DFT results

Q: What does DFT (PBE) give for zirconium monosulfide(110) surface (P4/nmm) (slab thickness = 7.7 Å)?
A: The N(E) within ~0.2 eV of EF is 0.561 states/eV per atom.

Task: estimate the DFT (PBE) result for fcc cobalt(111) surface (slab thickness = 10.0 Å).
Answer: N(E) within ~0.2 eV of EF 1.146 states/eV per atom, spin polarization around the Fermi energy -74.23 % and highest spin magnetic moment among all atomic sites 1.698 μB

Task: estimate the PET-MAD-S 1.6 (machine-learned potential) result for InGaAsSb (Pmn21).
Answer: E_f -0.28 eV atom⁻¹

Q: What does PET-OMat-S (machine-learned potential) give for a neutral Zr-on-Hf antisite in HfZrSe2Te2 (P2/m) (24-atom cell, from the pure elements) (remark: doubtful: it includes the strain energy of another functional's geometry)?
A: The formation enthalpy is -0.09 eV.